DFT results

| formula | symmetry | case | method | remark | result |
|---|---|---|---|---|---|
| Ti2SnC MAX phase | P63/mmc | - | RPBE + Boltzmann transport | the same calculation in r2SCAN missed its lab check | phonon-limited resistivity at 673 K (along a) 31.5 μΩ cm; phonon-limited resistivity at 673 K (along c) 81.4 μΩ cm; phonon-limited resistivity at 673 K (averaged over directions) 39.6 μΩ cm |
| gas-phase reaction Mo(PhEt)(CO)3 → Mo(CO)3 + PhEt | - | PhEt: ethylbenzene | PBE0-D3(BJ) | not checked against measurements | bond dissociation enthalpy at 298 K 258.8 kJ/mol; reaction entropy at 298 K and 1 bar 187 J/(mol K) |
| gaseous SiF3(NC4H8) | - | NC4H8: pyrrolidino | PBE0-D3(BJ) | - | dipole moment 3.29 D; HOMO energy -7.23 eV; calculated HOMO-LUMO gap 6.89 eV; zero-point energy 341.1 kJ/mol; standard entropy at 298 K 409 J/(mol K); harmonic wavenumber of the strongest infrared band 953 cm-1 |
| bare monoclinic HfO2(-111) | - | O atom (in C2H3O2; bonded to C, and to Hf of the surface; one of 2 alike) of reacted acetic acid (split into C2H3O2 (on Hf) and H (on O)), coverage 0.76 per nm² | r2SCAN+rVV10 | other products may be lower | bond length O-C 1.26 Å; bond length O-Hf (to the surface) 2.16 Å; height above the adsorbate-free surface's top heavy atom 0.9 Å |